r²SCAN predicts that a Si vacancy near the SiO<sub>2</sub>/4H-SiC(0001) and (000-1) interfaces (0.7 Å into the 4H-SiC from interface 1, the Si face, (0001), of 4H-SiC against SiO2, at a site bonded to 3 C + 1 O) (remark: one site in one model; a metastable level in HSE06; the defect moves or rebonds away from this site; includes a wider rearrangement of the stack; its rebonding leaves an atom further out short of a bond; a broken-symmetry spin state; the same calculation in HSE06 missed its lab check) has a 0/-1 CTL referenced to the 4H-SiC VBM of 1.61 eV.